Simulation summary

Ge on Al's site next to a vacancy of N in wurtzite AlN (P63mc) (charge -1, spin 1/2, about Cs symmetry, nucleus: N with 4 Al at 1.89 to 1.98 Å, 1.98 Å from the atom with the most spin, mean of 2 alike) was studied in DD-PBE0 on HSE06 geometries (remark: this charge is never the stable one), where its isotropic ¹⁴N hyperfine coupling a equals 18.0 MHz, its axial ¹⁴N hyperfine coupling b (A∥ = a + 2b) equals 1.29 MHz, its quadrupole coupling eQVzz/h of ¹⁴N equals 0.46 MHz and its net spin on the atom (in its Voronoi cell) equals 0.034 electrons.